Al2TaTi3 in P-6m2, No. 187 was studied in r²SCAN, where its shear modulus G equals 81 GPa and its Young modulus equals 204 GPa.